LAK on r2SCAN geometries gives an O atom (bonded to 2 In and 1 Zn; 2.80 Å from the defect) at an O vacancy holding one H (charge -1; as H on metal; the missing O was bonded to 1 In, 2 Ga and 1 Zn; nearest metals Ga at 1.5 Å, Zn at 1.7 Å, In at 2.4 Å, Ga at 2.5 Å and Ga at 2.9 Å) in InGaZnO4 (amorphous) (remark: such values missed their lab check; a learned potential made the glass; it may ionize in a larger cell; metals trap two of the electrons, and in HSE06 such forms are almost never as stable as charge +1) a NQCC C_Q for ¹⁷O of 4.44 MHz.
harmonic transition-state theory on rev-vdW-DF2 predicts that the reaction Ru(Me-amd)2(CO)2* → Ru(Me-amd)(CO)2* + Me-amd* on Ru(10-15) precovered with 5.9 CH3 per nm² (1.69 nm² cell, Me-amd: N,N'-dimethylacetamidinate) (remark: this method missed its lab check on clean surfaces' barriers; the layer rearranges into a higher form than its reference, and a lower one may exist; the search may have missed a lower arrangement of the layer; may be too fast, as any rise to the separated fragments isn't counted) has a lg(k_fwd/s⁻¹) at 200 °C of 12.3, a lg(k_fwd/s⁻¹) at 300 °C of 12.5, a lg(k_fwd/s⁻¹) at 400 °C of 12.7 and a log10 of the reactive sticking probability at 300 °C, assuming no blocking by the layer of 0.0.
optB88-vdW on rev-vdW-DF2 geometries gives an ordered monolayer of the carboxylic acid C12H25NO2 (R-COOH → RCOO* + ½ H2, R = 11-aminoundecyl) on bare Mo(110) surface (4.77 molecules per nm², 1 per cell) (remark: not checked against measurements; noisy by about 0.05 eV) a work function of the unfunctionalized surface of 4.85 eV.
DFT-r2SCAN predicts that interstitial C paired with interstitial O in Rh (Fm-3m, no. 225) (108-site supercell, 3.33 Å apart, sharing 1 host neighbour, C beside 6 Rh, O beside 4 Rh) (remark: not checked against measurements; may not be converged with the cell's size) has a binding energy of the complex (positive if association is favoured) of -0.160 eV.
HSE06-D3(BJ)//r2SCAN+rVV10 gives the ligand transfer F* + SiCl(CH3)3 → Cl* + SiF(CH3)3, which hands Cl to a top Zn atom (originally bonded to 5 F) on ZnF2(110) surface (1.65 nm² cell) (remark: not checked against measurements) an energy of the lowest-energy bound state located relative to the separated reactants of -1.79 eV and a reaction energy from the strongest-bound state located to the separated products of 1.11 eV.
DFT-r2SCAN predicts that diffusion of interstitial Br in Mo3Si (Pm-3n, no. 223) (at the highest saddle for diffusion in three dimensions, Br next to 3 Mo and 2 Si) has a lower local-mode energy ħω_⊥ of bromine transverse to the path (frozen host) of 37 meV and a vibrational quantum of Br for the higher of two modes orthogonal to the reaction coordinate (rigid host) of 37 meV.
DFT-r2SCAN predicts that an Mg atom dissolved interstitially in amorphous CaMgSi2O6 (mean over cells' lowest sites) (remark: not checked against measurements; a learned potential made the glass) has a trap level E_t − E_v (2+/0) of 3.52 eV.
DFT-HSE06 predicts that O_N–V_B in hexagonal BN (at the measured lattice, charge 0, spin 1, about C2v symmetry, nucleus: B with 3 N at 1.40 to 1.46 Å, 1.4 Å from the atom with the most spin, mean of 2 alike) (remark: in a test radical the isotropic part was over 25% off the all-electron value) has a ¹¹B Fermi contact term A_iso of -6.36 MHz and a b(¹¹B) (A∥ = a + 2b) of 3.60 MHz.
DFT-HSE06 gives Cl_O–Cl_O in alpha-Al2O3 (charge +1, spin 1/2, about C1 symmetry) (remark: this charge is never the stable one) a spin population summed over all Al atoms of 0.56 electrons, a spin population summed over all Cl atoms of 0.00 electrons and a spin population summed over all O atoms of 0.44 electrons.
DFT-r2SCAN gives vacancy-compensated Er-doped Pca2₁ HfO2, Er on 6.25% of cation sites and vacancies on 1.56% of O sites ((111) film at +2% biaxial strain, one quasi-random Hf30Er2O63 cell, uniform polarization reversal through the tetragonal structure) (remark: not checked against measurements; the tetragonal structure is distorted) a polarisation switching barrier of 45.2 meV per formula unit, a total energy change on polarization reversal with the dopant configuration frozen of 12.3 meV per formula unit and a ½ΔP on switching, c-axis component of 41.8 μC cm⁻².
TASK predicts that a Ga vacancy near the interface of Al2O3 on In0.5Ga0.5As(110) (9.1 Å into the In0.5Ga0.5As from interface 2, the lower (110) face of In0.5Ga0.5As against Al2O3, at a site bonded to 4 As) (remark: one site in one model; one charge is only metastable; the defect moves or rebonds away from this site; the same calculation in HSE06 missed its lab check) has a +3/+2 trap level above the In0.5Ga0.5As valence band edge of -0.15 eV, a +3/+1 trap level above the In0.5Ga0.5As valence band edge of -0.55 eV and a +2/+1 trap level above the In0.5Ga0.5As valence band edge of -0.96 eV.
HISS gives Au on Si's site next to Ge on Si's site in diamond cubic Si (Fd-3m) (net spin 3 μB at charge 0 and 2 μB at charge -1, in a metastable form at charge -1) (remark: the spin is unsure; the pair isn't bound at some charges; from an extrapolated curve; such barriers missed their lab check, and real ones can be far lower) a classical e⁻ capture barrier (CCD curve crossing, q_initial = 0) of 0.17 eV and a hole capture barrier E_b (classical, CCD, initial charge state q = -1) of 0.87 eV.
HSE06 ΔSCF on r2SCAN+rVV10 geometries predicts that a Si atom (bonded to N and 3 C; Si-N 1.72 Å, Si-C 1.85 to 1.93 Å) of intact adsorbed SiMe3(NHSiMe3) on HfO2(001) (monoclinic, clean surface) (coverage 0.95 per nm²) (remark: its lab check passed, but had no case like this; the surface is metastable, as it has a lower form; at best metastable, as a reacted form is lower; a bond of the surface opens) has a BE(Si 2p3/2) relative to E_vac of the surface prior to adsorption (single-line experimental calibration) of 106.30 eV.
r2SCAN with semicore states predicts that a Zn atom (bonded to 4 O at 1.91 to 2.07 Å) in a-Ga-Zn-O (cation ratio Ga:Zn = 1:2) (defect-free, quenched sample 4) (remark: such values missed their lab check; a learned potential made the glass) has a ⁶⁷Zn quadrupolar coupling constant C_Q of 32.5 MHz.
r2SCAN+rVV10 gives the band of the O-H stretch of OH bonded to La (one mode per cell) at the reacting site before the step La-O-H* + HfCl4 → La-O-HfCl3* + HCl (earlier: LaCp3 binds at O-H and loses Cp as CpH, then H2O replaces the grafted group's Cp with OH, releasing CpH (twice)) on hydroxylated α-cristobalite SiO2(101) (single silanols, 4.9 OH/nm²) (1.6 nm² cell) (remark: not checked against measurements; other bonds also changed, which the equation doesn't show) an integrated IR absorption intensity per cell, polarised along the surface normal of 65 km/mol.
G0W0@ωB97X-D3(BJ)//ωB97X-D3(BJ) gives gaseous NbBr2 (name: niobium dibromide) (remark: not checked against measurements) a binding energy of occupied level 7, counted from the highest, with levels of like energy grouped of 13.1 eV, a binding energy of occupied level 8, counted from the highest, with levels of like energy grouped of 23.5 eV and a binding energy of occupied level 9, counted from the highest, with levels of like energy grouped of 24.0 eV.
DFT-r2SCAN gives B interstitial at the coincidence-site-lattice interface between tetragonal WSi2(110) and N-terminated TiN(111) (one solute atom per 0.71 nm², matched at 4:9 surface cells, rotated by 0.2°, TiN strained by 1.2% and 0.4%) (remark: this method missed its lab check; an idealized interface, with no sites tried inside the TiN; the fracture surfaces are metastable) a Rice-Wang change in work of separation per solute atom, solute on the WSi2 fracture surface (negative if embrittling) of -0.14 eV and a change in interfacial work of separation ΔW_sep per area, solute on the WSi2 side after fracture of -0.03 J m⁻².
r2SCAN+rVV10 predicts that a free-standing (110) film of 6 cation layers cut from rutile (P42/mnm) TiO2 (2×1 cell, bare, doped with 1 Ge for Ti per 38 Å² cell, dopants in the outermost cation layer) (remark: not checked against measurements) has a solution energy (taking up rutile GeO2 and giving off rutile TiO2) of 0.255 eV per Ge and a change in vacuum-level offset upon doping (face nearer the dopants minus far face) of 0.02 eV.
DFT-HSE06 predicts that defect complex of an oxygen vacancy and an added fluorine atom near the a-La2O3/a-SiO2 heterointerface (2.4 Å into the amorphous La2O3 from interface 1) (remark: one site in one model; a lower structure may be missing; not checked against measurements) has a binding energy E_b referenced to an isolated F atom, positive for a bound state, for the Fermi level at the valence band maximum of amorphous La2O3 of 3.69 eV and a binding energy E_b referenced to an isolated F atom, positive for a bound state, for the Fermi level at the middle of the amorphous La2O3 band gap of 6.06 eV.
DFT-HSE06 predicts that a Fe_C center in cubic diamond (C) (charge -1, spin 1/2, about C3v symmetry, nucleus: C with 3 C at 1.49 Å and 1 Fe at 1.75 Å, 1.75 Å from the atom with the most spin) has a ¹³C isotropic hyperfine parameter a_iso of -5.68 MHz, a dipolar part of the ¹³C hyperfine interaction, (A∥ − A_iso)/2 of 17.1 MHz, a net spin within the atom's Voronoi cell of 0.124 electrons, a net s-electron spin within the atom's projector augmented-wave sphere of 0.002 electrons and a p-orbital spin population in the atom's PAW sphere of 0.078 electrons.
CCSD(T)//ωB97X-D3(BJ) gives the gas-phase EI fragmentation pathway ZrCl3(NSi2H6) + e⁻ → [ZrCl3]⁺ + NSi2H6 + 2e⁻ (remark: not checked against measurements) a minimum energy thermochemically required for the reaction at 0 K of 12.64 eV.
DFT-PBEsol gives ZB ZnO containing scandium dopants on 8.33% of cation sites and compensating cation vacancies at a site fraction of 4.17% (stress-free, one quasi-random Zn42Sc4O48 cell) (remark: not checked against measurements) an E − E_wz of 11.2 meV per formula unit.
TASK gives Mo_Al near the amorphous Al2O3/MoS2 monolayer heterointerface (2.0 Å into the amorphous Al2O3 from interface 1, at a site bonded to 4 O) (remark: one site in one model; one charge is only metastable; includes a wider rearrangement of the stack; the defect moves or rebonds away from this site; not converged with the cell's size; the same calculation in HSE06 missed its lab check) a CTL (+2/+1) referenced to the VBM of single-layer MoS2 of 1.97 eV.
r2SCAN+rVV10 predicts that the ligand transfer F* + AlCl3 → Cl* + AlFCl2, which hands Cl to a top Ga atom (originally bonded to 5 F) on GaF3(01-12) at its fivefold site (2.01 nm² cell) has a zero-point energy contribution to the adsorption energy prior to reaction of 0.07 eV.
harmonic transition-state theory on r2SCAN+rVV10//rev-vdW-DF2 predicts that the reaction AlH(Cp)* → Al(Cp)* + H* on Al/Cu-terminated θ-CuAl2(101) (remark: the same calculation in rev-vdW-DF2 missed its lab check on barriers; no saddle, as the path falls straight to the products) has a lg(k_fwd/s⁻¹) at 200 °C of 12.3, a lg(k_fwd/s⁻¹) at 300 °C of 12.4, a lg(k_fwd/s⁻¹) at 400 °C of 12.5 and a log10 of the site-normalized backward rate constant in s⁻¹ at unit coverages, 300 °C of 9.8.
r2SCAN with HSE06 band edges gives interstitial Au in tetragonal PbTiO3 (P4mm) (remark: a further charge may be stable; a lower state may be missing) a max. stable charge state q of 3 e and a lowest thermodynamically stable charge state of 1 e.
PBEsol + non-self-consistent spin-orbit coupling on rescaled r2SCAN geometries predicts that a free-standing 1.14 nm thick (001) film of TaP (I41md) (8 atomic layers, unlike faces with the top one Ta-terminated, with 9 F atoms/nm² adsorbed in an ordered layer on the top face) has a DOS at E_F per conductor atom of 0.376 states/(eV atom).
r2SCAN+rVV10 predicts that vacancy-compensated Sr-doped Pca2₁ HfO2, Sr on 6.25% of cation sites and vacancies on 3.12% of O sites ((111) film at 0% biaxial strain, one quasi-random Hf30Sr2O62 cell, uniform polarization reversal with oxygen crossing the cation planes, through Pbcm) has a transition-state cell volume normalised by the number of cation sites of 33.28 Å^3 and a computed bandgap energy (at the transition state) of 3.95 eV.
r2SCAN + T-matrix and Boltzmann transport predicts that a Na_Al center in AlSb (charge -2, no free-carrier scattering, 1e20 defects/cm³) (remark: this method missed its lab check on dopants that give free carriers; the defect's scattering is probably a little low) has a mean phonon scattering rate at 0.5 THz due solely to defect-induced IFC changes of 0.32 ns⁻¹, a mean phonon scattering rate at 1 THz due solely to defect-induced IFC changes of 46 ns⁻¹, a mean phonon scattering rate at 1.5 THz due solely to defect-induced IFC changes of 79 ns⁻¹, a mean phonon scattering rate at 2 THz due solely to defect-induced IFC changes of 90 ns⁻¹ and a mean phonon scattering rate at 3 THz due solely to defect-induced IFC changes of 68 ns⁻¹.
HSE06 (partly with r2SCAN force constants) + T-matrix and Boltzmann transport predicts that a Pt_i center in InP (neutral, 1e20 defects/cm³, 300 K, relaxation-time approximation) (remark: the same calculation in r2SCAN missed its lab check; from a small supercell, whose images affect the defect strongly; rough, as an atom is too loosely held to be harmonic) has an upper cutoff frequency for 50% of the cumulative phonon thermal conductivity of 1.5 THz and a phonon mean free path (MFP) at which cumulative κ reaches 50% of the total of 110 nm.
PBEsol on HSE06 geometries predicts that an Ag_Ti center in tetragonal SrTiO3 (I4/mcm, no. 140) (charge -2, spin 1/2, about Ci symmetry, nucleus: O with 1 Ti at 1.84 Å, 1 Ag at 2.07 Å and 4 Sr at 2.61 to 2.94 Å, 2.07 Å from the atom with the most spin, mean of 2 alike) (remark: some of the distortion may be the host's own) has a ¹⁷O A_iso of -62.6 MHz, a ¹⁷O anisotropic HFCC A_aniso (A∥ = A_iso + 2A_aniso) of -19.7 MHz, a ¹⁷O quadrupole coupling constant of -3.27 MHz and a net spin within the atom's Voronoi cell of 0.126 electrons.
r2SCAN on HSE06 geometries predicts that B_Mg–H_i in MgO (charge +1, spin 1/2, about Cs symmetry, nucleus: B with 3 O at 1.47 to 1.51 Å, 1 H at 1.56 Å and 3 Mg at 2.49 to 2.52 Å, part of the defect and with the most spin) (remark: this charge is never the stable one; in a test radical the isotropic part was over 25% off the all-electron value) has a ¹¹B Fermi contact term A_iso of 369 MHz and a b(¹¹B) (A∥ = a + 2b) of 32.9 MHz.